crystal; functional; remark; d(Ti–C) in the adsorbate [Å]
Ti(HCl)(NH2)CpCl2 adsorbed on N/Ti-terminated TiN(100); rev-vdW-DF2; some starts fell apart, so it may be short-lived; 2.40